DFT results

Nb$_{3}$Sb (space group Pm-3n) by DFT-PBEsol => density of states within about 0.4 eV of the Fermi level 0.717 states/eV per atom
beta-Sn (space group I41/amd), (100) surface, 8.9 Å film by DFT-PBE => density of states within about 0.4 eV of the Fermi level 0.597 states/eV per atom